DFT results

[LDA (Quantum ESPRESSO, on a learned potential's structure)] Σ27(115) Cu GB with S_Cu at the small-volume site: GB segregation energy E_seg per defect = -0.353 eV, grain boundary energy (GBE) = 0.536 J/m2
[r2SCAN] Mo Σ11(113) GB with a loose-site vacancy and co-segregated interstitials C (site 1) and S (site 3): GB segregation energy E_seg per defect = -1.15 eV, grain boundary energy (GBE) = 1.84 J/m2, excess volume ΔV/A = 1.09 Å, resistance-area product = 1.033 fΩ m²
[PET-MAD (a learned potential)] Ru (10-11) grain boundary with C at interstitial sites 1, 2 and 3: GB segregation energy E_seg per defect = -0.321 eV, grain boundary energy (GBE) = -0.771 J/m2, excess volume ΔV/A = 1.53 Å
[LDA (VASP, on a learned potential's structure)] O-decorated Ru (20-21) grain boundary (interstitial sites 1 and 3 occupied): GB segregation energy E_seg per defect = -1.45 eV, grain boundary energy (GBE) = -0.838 J/m2